First-principles data

NbTaO5 (No. 8)
functional: PBEsol
lattice parameter a: 12.94 Å
unit-cell parameter b: 3.834 Å
c-axis lattice parameter: 3.904 Å
ρ: 6.066 g cm⁻³
average nearest-neighbor distance ⟨d_NN⟩: 1.883 Å
β (conventional cell): 90.50 degrees

VNa7O6 (No. 146)
functional: PBE+U
lattice parameter a: 6.437 Å
c-axis lattice parameter: 15.13 Å

Ta3WMo4N4 (P4mm)
functional: PBEsol
lattice parameter a: 3.058 Å
c-axis lattice parameter: 15.49 Å
ρ: 13.37 g cm⁻³
average nearest-neighbor distance ⟨d_NN⟩: 2.159 Å
shortest W nearest-neighbour distance: 2.185 Å
longest W bond length in the first coordination shell: 2.208 Å

Ga3InP3Sb (No. 25)
functional: PBE
lattice parameter a: 4.062 Å
unit-cell parameter b: 8.250 Å
c-axis lattice parameter: 5.768 Å
ρ: 4.627 g cm⁻³
average nearest-neighbor distance ⟨d_NN⟩: 2.455 Å